Computed values

With r2SCAN+rVV10, we obtain for one He atom in amorphous SiN:H containing 20 at.% hydrogen (modeled as Si44N62H26) (at one cell's lowest site, centred 2.69 Å from the nearest atom of the undisturbed glass, closest contact He to H 2.69 Å) (remark: not checked against measurements; the glass is a bond-switching model) a solution energy (relative to the free gas, negative if bound) of -0.04 eV and a ZPE correction to the solution energy of 0.01 eV.

With r²SCAN, we obtain for a Ga atom (bonded to 4 O; 3.65 Å from the defect) at an O vacancy holding one H (charge -1; as H on metal; the missing O was bonded to 3 Ga; nearest metals Ga at 2.1 Å, Ga at 2.2 Å, Ga at 2.3 Å, Ga at 3.1 Å and Ga at 3.7 Å) in amorphous ternary oxide containing indium and gallium in a mole ratio of 1 to 5 (remark: not checked against measurements; a learned potential made the glass; metals trap two of the electrons, and in HSE06 such forms are almost never as stable as charge +1; includes a lasting rearrangement of the glass; without the cell's charged background, about 0.2 eV higher per unit of positive charge; with the core hole its sign may differ) a Ga 1s binding energy shift in the initial-state approximation, relative to the Ga mean in the pristine film of -0.18 eV and a Ga 1s binding energy shift without final-state effects, relative to the same atom in the absence of the defect of -0.29 eV.

Calculations on the surface step SiCl3N(CH3)2(ads) → SiCl2N(CH3)2(ads) + Cl(ads) on CsCl-structured RuSi(110) with mixed Ru/Si termination with RPBE//rev-vdW-DF2 (remark: not checked against measurements) yield a ΔE_r (each adsorbed species calculated separately) of -0.57 eV.

With rev-vdW-DF2, we obtain for Mo(110) with adsorbed SF6 and no other surface species or termination layer (coverage 0.89 per nm², reacted: split into S (on Mo) and 6 × F (on Mo), 6 S-F bonds opened) (remark: the same calculation in r2SCAN+rVV10 missed its lab check; other products may be lower) a reaction energy for chemisorption from the gas, with reaction at the surface (negative = exothermic) of -15.24 eV.

Calculations on the transition state for diffusion of C into the Al-terminated θ-CuAl2(001) surface (1.4 C atoms/nm², between its most stable site on the surface and that up to 2.15 Å deep) with rev-vdW-DF2 yield a frequency ν of the softer of the two C vibrations perpendicular to the diffusion path, host held fixed of 393 cm^-1 and a C vib. freq. (fixed host, higher of 2 modes ⊥ to path) of 689 cm^-1.

Calculations on a Co_i center in monoclinic HfO2 (charge +2, spin 1/2, about Ci symmetry, nucleus: Hf with 7 O at 2.02 to 2.27 Å, 3.29 Å from the atom with the most spin, mean of 2 alike) with PBEsol on HSE06 geometries (remark: hardly checked against measurements for such a metal; the isotropic part lacks core polarization) yield a ¹⁷⁷Hf isotropic hyperfine parameter a_iso of 4.11 MHz and a ¹⁷⁷Hf anisotropic hyperfine parameter b (A∥ = a + 2b) of 0.36 MHz.

Calculations on one NO molecule in amorphous silicon oxycarbide with 9% C and no H (modelled as Si42C10O64) (at one cell's bottleneck, in a ring of 10 Si, 1 C and 9 O atoms, centred 2.35 Å from the nearest atom of the undisturbed glass, closest contact N to O 2.46 Å) with r2SCAN+rVV10 (remark: not checked against measurements; the glass is a bond-switching model; the search can miss sites where the gas takes an electron or reacts) yield a permeation activation energy E_P (maximum along the most favorable pathway through the glass, measured from the free gas) of 0.27 eV, a bottleneck energy of the easiest diffusion path through the glass, relative to the most stable site of 0.65 eV and a zero-point contribution to the permeation barrier of 0.05 eV.

With HSE06, we obtain for a Sn_Si center in beta-Si3N4 (net spin 1 μB at charge -1 and 0 μB at charge -2) (remark: one charge is never the lowest (negative U); it has rearranged away from the named sites) a configuration coordinate displacement ΔQ for the -1/-2 transition of 15.71 amu^½ Å and a largest shift in atomic position between the relaxed -1 and -2 charge states of 1.39 Å.

With r2SCAN+rVV10, we obtain for the reaction SiH2Cl2(g) → SiH2Cl* + Cl* (dissociative adsorption) at the two atoms of one dimer (bare Si and bare Si) on H-precovered Si0.25Ge0.75(001)-(2×1), reaction site excepted (2.51 nm² cell) (remark: one random arrangement of the alloy) a d_Si-Si (new bond, final state) of 2.33 Å and a d(Cl-Si) of the new bond, product of 2.08 Å.

Calculations on a Cl_i center in cubic CaF2 (with the pure elements as reservoirs) with r2SCAN with HSE06 band edges (remark: a lower state may be missing; not checked against measurements) yield a defect formation enthalpy with the Fermi energy at midgap of 1.66 eV and a thermodynamically stable charge state at E_F = E_VBM + E_g/2 of -1 e.

Calculations on one Bi atom on free-standing monolayer 1H-MoS2 with a vacancy of one Mo and all its six S neighbours with rev-vdW-DF2 on r2SCAN+rVV10 geometries (remark: the same calculation in r2SCAN+rVV10 missed its lab check; the empty opening is metastable) yield an adsorption energy at the most stable site, relative to the isolated atom (positive = bound) of 6.70 eV and a relative energy of the deepest site (zero: adatom on pristine sheet) of -6.30 eV.

Calculations on the gas-phase ion-pair formation e⁻ + GeMe3(CH2Ph) → GeMe3⁺ + CH2Ph⁻ + e⁻ with r2SCAN-D4//ωB97X-D3(BJ) (remark: not checked against measurements) yield a thermochemical reaction threshold ΔE(0 K) of 8.25 eV.

With GGA-PBEsol, we obtain for perovskite-structured CaZrO3 ((001) film at 0% biaxial strain, space group Pnma, pseudocubic axes a ≤ b) (remark: the same calculation in PBEsol on the r2SCAN+rVV10 structure missed its lab check) an ε_∞ along a of 4.71, an ion-clamped dielectric constant along b of 4.63 and an ε_∞ (E ∥ c) of 4.71.

Calculations on the etch step (*O)2SiF2 + CHF3(g) → (*O)SiF3 + *OCHF2 (CHF3 breaking the Si-O back bond; once the site has reacted with 1 HF) on amorphous SiO2 with 4.1 OH per nm² (at the Si that starts bonded to F at 1.57, F at 1.58, O at 1.60 and O at 1.61 Å, whose 1.61 Å bond breaks, 1.45 nm² cell) with r2SCAN+rVV10 (remark: not checked against measurements; one patch of a glass that a learned potential made; one site of one small amorphous model; the surface is metastable, as it has a lower form) yield a pre-reaction adsorption energy (negative = favorable) of -0.41 eV, a reaction energy from separated reactants to product of -0.43 eV and an energy change on forming the product from the separated reactants at the most favourable site identified of -0.62 eV.

With HSE06, we obtain for interstitial Cu in zinc-blende GaAs (F-43m) (with the pure elements as reservoirs) (remark: a lower state may be missing; not checked against measurements) a defect formation enthalpy with the Fermi energy at midgap of 1.46 eV, a thermodynamically stable charge state at E_F = E_VBM + E_g/2 of 1 e and a formation energy (charge +1, Fermi level at VBM) of 0.78 eV.

Calculations on the gas-phase dissociative ionization e⁻ + Zn(OH)2 → Zn(OH) + OH⁺ + 2 e⁻ with r2SCAN-D4//ωB97X-D3(BJ) (remark: not checked against measurements) yield a thermochemical reaction threshold ΔE(0 K) of 17.08 eV.